PBEsol predicts that monoclinic Ag2Se3Si (0 1 0) [P21/c, No. 14] (10.3 Å thick) has an EA of 3.96 eV.
r2SCAN gives AuCu4 [Immm] a ΔE_f of -0.01 eV atom⁻¹.